Simulation summary

- Bi2Br3Cl3 [P3], (0001) surface: HSE06, with the vacuum from r2SCAN+rVV10 HSE06 ionisation potential (IP) 7.67 eV, EA (HSE06, most stable surface) 3.45 eV
- ZrTiAs(001) slab [P4/nmm]: DFT (PBE) surface energy 1.94 J m-2
- DyCuSi3 [I4mm]: DFT (r2SCAN) D_calc 6.25 g/cc, DOS(E_F) 0.343 per eV per atom
- CaY2CF4 [P-3m1]: DFT (r2SCAN) D_calc 4.43 g/cc, energy relative to competing phases 194 meV atom⁻¹, atomization energy per atom 5.77 eV atom⁻¹
- rocksalt CsH [Fm-3m]: hybrid DFT (HSE06) theoretical E_g (direct) 3.26 eV [measured: band gap 4.4 eV (at zero pressure)]
- ZnBeSe2 [Pna21]: r2SCAN+rVV10 magnetization M 0.00 μB/atom
- tetragonal rutile VO2: DFT (r2SCAN) shear modulus of elasticity 120 GPa, modulus of elasticity in tension 310 GPa
- +2%-strained, O-bridged dimer structure H2N–Si–O–Si–NH2: DFT (PBE) strain and steric energy penalty -0.20 eV per dimer, IE 3.61 eV